Zr3NbTi4Ge4 (space group Amm2)
functional: OFR2
remark: doubtful: it includes the strain energy of another functional's geometry
mixing enthalpy with respect to I4/mmm NbTiGe and I4/mmm ZrTiGe: -0.804 meV atom⁻¹